ωB97X-D3(BJ) gives gaseous CFCl3⁻ (doublet, much stretched, anion of: trichlorofluoromethane) a lowest Hirshfeld atomic spin density among the Cl atoms of 0.09 and a highest Hirshfeld atomic spin density on any Cl atom of 0.28.
TASK on r²SCAN geometries predicts that Hf-doped ZnO (P63mc, 1.39% of Zn sites substituted, 5.9×10²⁰ cm⁻³) (neutral dopants in a periodic supercell, undoped r2SCAN lattice parameters, without SOC) (remark: not checked against measurements) has a carrier group velocity at the Fermi surface divided by that of the pristine host band, corrected for the array's zone folding of 1, a Bloch spectral weight of the unfolded band at the Fermi level E$_{F}$ of 98 %, a relative Hf weight in the band's Fermi-surface states of 0.6 % and a pre-doping band weight on the replaced atom at E$_{F}$ of 0.6 %.
ωB97M(2) with measured sublimation enthalpies predicts that the reaction Rh(CH2CHCHCH2)Cp(g) + 47/2 H2O2(g) → Rh(s) + 9 CO2(g) + 29 H2O(g) (remark: the same calculation in ωB97M-V missed its lab check) has a ΔH$_{r}$ at 298 K of -78.86 eV.
HISS gives N on O's site in amorphous In-Ga-Zn oxide (In:Ga:Zn = 4:2:3) (at an O site originally bonded to Ga at 1.89 Å, Ga at 1.92 Å, In at 2.29 Å, In at 2.30 Å) (remark: a learned potential made the glass; not checked against measurements, and a related check on crystals missed; a single hole may be bound too weakly; one site in one model) an effective electron–electron correlation energy U of -0.21 eV.
RPBE gives the Σ37 (610)[001] symmetric tilt grain boundary in CsCl-type RhAl (remark: not checked against measurements) an excess energy of the grain boundary per unit area of 1.130 J/m2.
DD-PBE0 predicts that a substitutional fluorine impurity (F_O) in low-density (5.24 g cm⁻³) amorphous InGaZnO$_{4}$ (averaged over sites, Fermi level at E$_{C}$, chemical potentials from ½F$_{2}$ and ½O$_{2}$) (remark: a learned potential made the glass; not checked against measurements) has an E^f (q = +1) of -0.15 eV.
HSE06 on r²SCAN+rVV10 geometries predicts that polar orthorhombic (Pca21) HfO2 with Ba on 3.12% of the cation sites and compensating vacancies on 1.56% of the O sites ((001) film at -2% biaxial strain, one quasi-random Hf31BaO63 cell, uniform polarization reversal through the tetragonal structure) (remark: the tetragonal structure is distorted) has a calculated electronic band gap (at the transition state) of 5.97 eV.
PBEsol on r²SCAN+rVV10 geometries predicts that a shorted metal-ferroelectric-metal structure of Pca2_1 Hf$_{0.5}$Zr$_{0.5}$O$_{2}$(001) with Ti-terminated TiN(111) as top and bottom electrodes (ordered-alloy film of 8 cation layers, rocksalt TiN strained to the film lattice, monodomain with sharp interfaces, P relative to cubic fluorite, 1/2 O added per outermost cation at the top interface, P directed toward the top electrode) (remark: not checked against measurements; the reference film became distorted at an interface; includes any change in the interface's reconstruction) has a formation energy of the O-rich interface from the stoichiometric one, referenced to O$_{2}$ at 0 K without correction of -5.07 eV per O added.
r2SCAN meta-GGA gives CaPdIn [Pnma] (lattice parameters b < a < c) a lattice parameter along the a axis of 7.302 Å, a unit-cell parameter b of 4.403 Å and a length of lattice vector c of 8.443 Å.
r²SCAN+rVV10//rev-vdW-DF2 gives the reaction AlH(Cp)* → AlH* + (Cp)* on Al-terminated Al3Ta(110) (remark: this method puts whole depositions too far uphill) a ΔE of reaction with adsorbates at infinite separation of 0.77 eV.
PBEsol ΔSCF on r²SCAN+rVV10 geometries gives an O atom (in OH; bonded to H, and to Si of the surface; accepting an H bond from O) of reacted H2O2 (split into 2 × OH (on Si)) on bare NiSi(010), in the setting Pnma, whose b is the shortest axis (coverage 0.89 per nm²) (remark: not checked against measurements; the thin slab distorts; the surface is metastable, as it has a lower form; other products may be lower) an O 1s CLS (ref. O bonded to H and O in gaseous H$_{2}$O$_{2}$, work function of the adsorbate-free surface added) of -4.16 eV.
optB88-vdW//rev-vdW-DF2 gives RuCl4* + AlCl3* → AlCl4* + RuCl3* on RuAl(100) (Al termination) (remark: this method puts whole depositions too far uphill; a bond is so stretched that an adsorbate may be little more than its pieces) a ΔE of reaction with adsorbates at infinite separation of -0.29 eV.
RPBE//r²SCAN+rVV10 predicts that aniline adsorbed on clean (111) surface of copper (lateral cell area: 0.88 nm²) (remark: not checked against measurements) has a molecular adsorption energy (negative if bound) of 0.51 eV.
B3LYP-D4/C-PCM with no outer waters gives [GeCl$_{4}$] in water (tetrahedral geometry, singlet state) a highest normal-mode frequency (harmonic) of 427 1/cm.
RPBE//rev-vdW-DF2 predicts that the loss of one H atom from adsorbed C$_{2}$H$_{5}$ to the Al/Sc-terminated Al$_{3}$Sc(111) surface, leaving CH$_{3}$CH* and H* has a forward barrier E$_{a}$,fwd, referenced to the adsorbed reactant of 1.00 eV.
r²SCAN on HSE06 geometries predicts that the (V$_\text{O}$–Al$_\text{Ti}$) defect complex in rutile TiO$_{2}$ [P4$_{2}$/mnm] (charge +2, spin 1/2, about C1 symmetry, nucleus: O with 1 Al at 1.92 Å and 2 Ti at 2.18 to 2.20 Å, with the most spin) (remark: in a test radical the isotropic part was over 25% off the all-electron value) has an isotropic ¹⁷O HFCC of -102 MHz and a uniaxial hyperfine constant b of the oxygen-17 nucleus (A∥ = a + 2b) of -122 MHz.
r²SCAN+rVV10 predicts that Zn and Si co-doped wurtzite GaN (16.7% and 16.7% of cation sites, respectively) ((0001) film, ε$_{xx}$ = ε$_{yy}$ = 0%, single SQS cell (Ga$_{32}$Zn$_{8}$Si$_{8}$N$_{48}$), single ferroelectric domain) (remark: not checked against measurements) has a piezoelectric coefficient e$_{33}$ of 0.74 C/m², a piezoelectric coefficient e$_{31}$ of -0.42 C/m², a piezoelectric coefficient e$_{15}$ of -0.30 C/m² and an e31,f of -0.61 C/m².
B2GP-PLYP-D3(BJ)//ωB97X-D3(BJ) predicts that gaseous BCl3(OMe2) (name: trichloro(dimethyl ether)boron) (remark: not checked against measurements; an electronic state is unsure; not a one-electron transition, so may not be a spectrum's first strong band) has an anion VDE (anion is a weakly bound complex of fragments) of 5.81 eV.
r²SCAN+rVV10 predicts that a free-standing (001) slab of polar orthorhombic (Pca21) HfO$_{2}$ with 6 cation layers (polar axis c, in-plane lattice relaxed, with areas as cut, with 1 × (OH⁻ added on the positive face and H⁺ added on the negative face) per 26 Å² cell) (remark: not checked against measurements) has a lower principal in-plane strain from the bulk's lattice (positive if tensile) of -1.64 %, a higher principal in-plane strain from the bulk's lattice (positive if tensile) of 1.17 % and an energy gained by relaxing the in-plane lattice of 11.6 meV per cation.
harmonic transition-state theory on optB88-vdW//rev-vdW-DF2 predicts that the reaction CH3CH2CH2* → CH3CHCH2* + H* on Si-terminated tetragonal WSi2(112) (remark: the same calculation in rev-vdW-DF2 missed its lab check on barriers; the barrier may be too low, as DFT didn't follow the whole path) has a log10 k$_{fwd}$ (s⁻¹) at 200 °C of -3.9, a log10 k$_{fwd}$ (s⁻¹) at 300 °C of -0.9, a log10 k$_{fwd}$ (s⁻¹) at 400 °C of 1.3 and a log10 k$_{b}$ (s⁻¹ per site, unit coverages) at 300 °C of 0.9.
RPBE on r²SCAN+rVV10 geometries predicts that one Mo atom on free-standing graphene with a four-atom hole (one C and its three neighbours) whose 6 rim atoms each carry one H (remark: the same calculation in r2SCAN+rVV10 missed its lab check; a lower state that displaces an atom of the sheet isn't counted) has an E$_{b}$ at the lowest-energy site, relative to the free atom (positive = bound) of 1.17 eV and an energy of the most strongly bound site measured from the adatom state on the pristine sheet of -1.35 eV.
optB88-vdW//rev-vdW-DF2 predicts that RhSi(201) surface [Pnma] (outer planes as cut: Si/Rh/RhSi/RhSi at depths of 0.0/0.3/0.6/1.6 Å, axes: 5.6 × 3.1 × 6.4 Å) (remark: not checked against measurements) has an electron work function of 4.90 eV.
rev-vdW-DF2 on r²SCAN+rVV10 geometries gives lone lithium atom on a free-standing one-layer 1H-WSe$_{2}$ membrane with a top-side Se vacancy dimer (remark: the same calculation in r2SCAN+rVV10 missed its lab check) an E$_{b}$ at the lowest-energy site, relative to the free atom (positive = bound) of 2.24 eV, a relative energy of the permeation transition state (reference: isolated atom) of 1.55 eV, an energy of the most strongly bound site measured from the adatom state on the pristine sheet of -1.21 eV and an energy of the penetration transition state referenced to the adatom on the pristine sheet of 2.58 eV.
HSE06 hybrid DFT predicts that interstitial-type O defect near the boundary of non-crystalline HfO$_{2}$ on non-crystalline InGaZn$_{4}$O$_{7}$ (4.3 Å deep in the a-HfO$_{2}$ layer measured from interface 1, with bonds to 2 Hf and 1 O when charged +2, and to 3 Hf when charged -2) (remark: one site in one model; the glass itself may hold the carrier; not converged with the cell's size; this method missed its lab check) has a (0/-2) charge transition level above the a-HfO$_{2}$ VBM of 1.85 eV and an E$_{c}$ − E(0/-2), amorphous HfO$_{2}$ of 3.70 eV.